Simulation summary

## (101) surface of α-cristobalite SiO2 with 4.9 Q³ silanols/nm², band of the O-H stretch of OH bonded to Hf (the 3rd highest in wavenumber of 3 such; one mode per cell) at the reacting site before the step Hf-O-H* + TiCl4 → Hf-O-TiCl3* + HCl (earlier: HfCl4 binds at O-H and loses Cl as HCl, then H2O replaces the grafted group's Cl with OH, releasing HCl (three times)), A_cell = 1.6 nm²
rev-vdW-DF2 results
average interatomic distance in the bonds that stretch: 0.973 angstrom